{"compound": "MoSi2", "space_group": "I4/mmm", "system": "cleavage through a sheet of F on Si sites in the (001) plane, C11b structure, 2.44 F per nm² or 1 per 4 primitive cells of the plane, neutral cell, cut between atomic planes 1.33 Å apart, with Si outermost on both sides", "method": "PBEsol on rescaled r2SCAN geometries", "remark": "not checked against measurements; may be of another magnetic state", "rigid ΔW_sep per F atom (doped minus pure crystal) [eV]": -2.18, "ideal cleavage strength (rigid separation, estimated at the opening where the r2SCAN stress peaks) [GPa]": 31.4, "relative change in peak traction compared with the pure crystal, estimated at the r2SCAN peak opening [%]": -12.5}